Computed values

| formula | symmetry | case | functional | remark | result |
|---|---|---|---|---|---|
| orthorhombic Al2Ga2IrPt3Zr4 | Imm2 | - | DFT (PBEsol) | - | calculated band gap Eg 0.00 eV |
| half-Heusler CoSnTa | - | Hf_Ta defect, 1 out of 8 | DFT (PBEsol) | doubtful | total magnetic moment per cell 0.482 Bohr magnetons; highest spin moment of any atom 0.045 Bohr magnetons |
| rhombohedral mercury zinc telluride HgZn5Te6 | R3 | Br_Te defect (site 2 of 4), 1 out of 12 | hybrid DFT (HSE06) | doubtful: this method may have relaxed the cell to another structure than the given one | ΔE_sub 1.42 eV |
| tetragonal calcium ruthenium nickel germanide Ca2RuNiGe2 | P-4m2 | Ge_Ca^{×} defect, supercell size: 24 atoms, reference: pure elements | DFT (r2SCAN) | - | E_f 1.64 eV |
| tetragonal Fe3Ni4Ga intermetallic | I4/mmm | (1 0 0) slab, thickness t = 3.5 Å | DFT (r2SCAN) | - | workfunction 4.57 eV |
| hexagonal barium iridium oxide Ba2IrO6 | P63mc | V_Ir^{×} defect, supercell size: 54 atoms, reference: pure elements | OFR2 | doubtful: it includes the strain energy of another functional's geometry | E_f 9.18 eV |
| Nb4AlC2 | Cmcm | Ga substituting for Al, 1 in 4 | HSE03 | - | electronic density of states near the Fermi level (within about 0.4 eV) 0.360 states/eV per atom |
| orthorhombic Au2Cu intermetallic | Pnma | (0 1 0) slab, thickness t = 8.0 Å | optPBE-vdW | - | electronic density of states near the Fermi level (within about 0.2 eV) 0.352 states/eV per atom |